DFT results

| Compound | Symmetry | Theory | Remark | Result |
|---|---|---|---|---|
| Li3BiO4 | I-42m | DFT (r2SCAN) | - | formation energy -1.67 eV/atom |
| Rb3AsS4 | No. 217 | DFT (LDA) | - | theoretical band gap 1.93 eV |
| Y2Cu4Sb5 | No. 139 | TASK | - | density of states within about 0.4 eV of the Fermi level 0.271 states/eV per atom |
| B4NP2As | No. 156 | PET-MAD-S 1.6 (machine-learned potential) | without LO-TO splitting | highest zone-center phonon frequency 948 cm-1 |